Calculated properties

formula  system  method  remark  reactant-complex free energy at 25 °C, referenced to the free reactants [kJ/mol]  Gibbs activation energy ΔG‡ of TS1 measured from the separate reactants (2 H transfers with formation of the Si-O bond, 25 °C) [kJ/mol]  Gibbs free energy of the intermediate (adduct) relative to the separated reactants at 25 °C [kJ/mol]  Gibbs energy at 25 °C of the second transition state, where the silicon–oxygen bond breaks, referenced to infinitely separated reactants [kJ/mol]  Gibbs energy ΔG of the post-reactive complex relative to the reactants at infinite separation (25 °C) [kJ/mol]
ethylenediamine-assisted hydrolysis of the Si–O bond in Si(OH)2F-OSiH3 (SiO2 cluster model) in aqueous solution  3 further explicit waters, etchant at 1 mol/L, associative path  PBE0-D3(BJ)/SMD//B3LYP-D4  this method missed its lab check  -15.9  32.5  0.4  28.4  -13.7